Simulation summary

With rSCAN, we obtain for trigonal InGa3PSb3 (No. 156) a reflectivity at 589 nm of 38.94 %, a real refractive index (589 nm) of 4.210, an optical extinction coefficient at a wavelength of 589 nm of 0.661, a real refractive index (193 nm) of 0.984 and an optical extinction coefficient at a wavelength of 193 nm of 2.383.